When C₂H₂* → CHC* + H*, Al/Cu-terminated η2-CuAl(001), axes b < c < a is calculated with optB88-vdW//rev-vdW-DF2 (remark: not checked against measurements), the energy of reaction with all species adsorbed separately is 0.89 eV.